{"formula": "Zr2TiGa2", "sg": "P4/mbm", "case": "(100) surface, 3.5 Å film", "xc": "HSE06", "calculated Eg [eV]": 0.00}
{"formula": "MnAs2F12", "case": "neutral F vacancy (site 2 of 6) in a sheet, 45-atom cell, from the pure elements", "xc": "PBEsol", "formation energy E_f [eV]": 3.49}
{"formula": "Sc7Rh2Se2", "sg": "Imm2", "case": "(010) surface, 7.0 Å film", "xc": "r²SCAN", "work function Φ [eV]": 3.85}
{"formula": "Pt3Ba", "sg": "R-3m, no. 166", "case": "strontium-on-barium substitution, 1 in 8", "xc": "PBEsol", "electronic density of states near the Fermi level (within about 0.4 eV) [states/eV per atom]": 0.491}
{"formula": "AlPtTa", "sg": "F-43m, no. 216", "xc": "rMS-RPBEl", "directionally averaged hole effective mass (harmonic mean) [m0]": 0.210}
{"formula": "Ga8In2P5Sb5", "sg": "Cm, no. 8", "case": "neutral antimony-site vacancy (site 1 of 5), 40-atom cell, from the pure elements", "xc": "mBEEF", "remark": "doubtful: it includes the strain energy of another functional's geometry", "formation energy E_f [eV]": 2.52}
{"formula": "InGd", "sg": "R-3m, no. 166", "xc": "mBEEF", "magnetization M [μB/atom]": 3.74}
{"formula": "211 MAX phase AlNb2C", "case": "iron-on-aluminum substitution, 12.5% Fe", "xc": "mBEEF", "electronic density of states near the Fermi level (within about 0.4 eV) [states/eV per atom]": 0.390, "electron spin polarization in an energy window around EF [%]": -0.04, "maximum local spin moment [μ_B]": 3.085}
{"formula": "Bi4Y5S", "sg": "I4/m, no. 87", "case": "(110)-oriented surface, 13.6 Å film", "xc": "r²SCAN", "mean nearest-neighbour (NN) spacing [angstrom]": 2.959, "z_max − z_min of the slab's atomic positions [angstrom]": 12.74, "minimum interatomic distance [angstrom]": 2.720}
{"formula": "Rh4CoNi5", "sg": "C2/m", "case": "(100) surface, 19.1 Å film", "xc": "HSE06", "work function Φ [eV]": 4.30}
{"formula": "Sn3Sb2Se6", "sg": "P-31m, no. 162", "case": "(10-10)-oriented surface, 12.1 Å film", "xc": "HSE06", "remark": "doubtful: the cell's symmetry or starting geometry may have kept it from a lower structure", "calculated Eg [eV]": 0.00}
{"formula": "IrZr3", "sg": "I-42m, no. 121", "case": "(101)-oriented surface, 12.5 Å film", "xc": "LDA", "remark": "doubtful: it includes the strain energy of another functional's geometry", "surface energy per unit area [J m⁻²]": 2.17}
{"formula": "AgPtF6", "sg": "P-31c, no. 163", "case": "oxygen-on-fluorine substitution, 2.78% O", "xc": "r²SCAN", "cell length a [angstrom]": 5.023, "length of lattice vector c [angstrom]": 9.865, "mean dopant–nearest-neighbour distance [angstrom]": 1.841, "relative change in volume per atom [%]": -0.150}
{"formula": "MoW4Ta2", "sg": "Cm, no. 8", "case": "neutral tantalum-on-tungsten antisite (site 1 of 4), 28-atom cell, from the pure elements", "xc": "MACE-MPA-0 (machine-learned potential)", "formation energy E_f [eV]": -0.11}
{"formula": "Y6Rh5Ga", "sg": "C2/m", "case": "neutral Ga-on-Rh antisite (site 3 of 3), 24-atom cell", "xc": "r2SCAN+D3(BJ)", "electronic density of states near the Fermi level (within about 0.4 eV) [states/eV per atom]": 0.521}
{"formula": "As3Se4", "case": "Sb substituting for As (site 1 of 2) in a sheet, 1 in 12", "xc": "SevenNet-l3i5 (machine-learned potential)", "ΔE_sub [eV]": -0.16}